VWS2Te2 [P3m1], on the lattice of NbWS2Te2 / rVV10 / frequency of the lowest Γ-point optical mode (negative values denote imaginary frequencies) 17.45 cm⁻¹
Sr4AsBiO [#107] / PBEsol+D3 / E_f -1.8 eV/atom
CoAl2 [#225] / DFT-PBEsol / DOS within ~0.4 eV of EF 0.595 states/eV per atom / G_VRH 50.40 GPa / Hill Young's modulus EH 133.3 GPa / elastic modulus C11 202.8 GPa / elastic modulus C12 86.65 GPa / elastic modulus C44 45.86 GPa
NiNb [#11], keeping the NiHf lattice / DFT-PBEsol / frequency of the lowest Γ-point optical mode (negative values denote imaginary frequencies) 109.7 cm⁻¹
I8BrCl3 [#1] / r2SCAN+D3(BJ) / E_f -0.4 eV/atom
antiperovskite tetramanganese nitride / DFT (LDA) / calculated band gap Eg 0.0 eV
In3Al2P3As2 [#44], keeping the In3Ga2P3As2 lattice / PBEsol+D3(BJ) / calculated direct band gap 1.146 eV
CsRbLi4As2 [#25] / hybrid DFT (HSE06) / a 4.472 angstrom / b lattice parameter 7.034 angstrom / lattice parameter c 6.623 angstrom / mass density 3.156 g cm⁻³ / mean NN distance 2.821 angstrom / mean bond length at the As site for 6-fold coordination 2.610 angstrom